Crystal & Symmetry & Method & Remark & E$_{mix}$ (ref. PtTeSe$_{4}$ and PtTeS$_{4}$, both C2/m) [meV per atom] \\
\hline
PtS$_{3}$SeTe & P-1 & DFT (r2SCAN) & doubtful: it includes the strain energy of another functional's geometry & -1.715 \\
Pt$_{2}$S$_{5}$Se$_{3}$Te$_{2}$ & P1 & DFT-LDA & doubtful: it includes the strain energy of another functional's geometry & -0.623 \\
PtS$_{2}$Se$_{2}$Te & P1 & HSE06+D3(BJ) & doubtful: it includes the strain energy of another functional's geometry & -0.274 \\